First-principles data

compound & theory & remark & result \\
\hline
reaction Mo(Cp)* → Mo* + (Cp)* on Mo(110) & optB88-vdW//rev-vdW-DF2 & the same calculation in rev-vdW-DF2 missed its lab check & reaction barrier measured from the adsorbed reactant 0.11 eV \\
elementary step SiBr2Cl2* + * → SiBrCl2* + Br* on C54-TiSi2(111) with Si termination & RPBE//rev-vdW-DF2 & the reactant is unbound in this method, so this means little & reaction barrier measured from the adsorbed reactant 0.67 eV \\
the reaction CH3CH2O* → CH3CHO* + H* on Co(0001) & r2SCAN+rVV10//rev-vdW-DF2 & the same calculation in rev-vdW-DF2 missed its lab check & reaction barrier measured from the adsorbed reactant 0.84 eV \\
C2H4(ads) → 2 CH2(ads) on CoSi2(111) with Si termination & RPBE//rev-vdW-DF2 & the barrier may be too low, as DFT didn't follow the whole path & reaction barrier measured from the adsorbed reactant 0.75 eV; transition-state energy relative to the gas-phase reactant 0.65 eV \\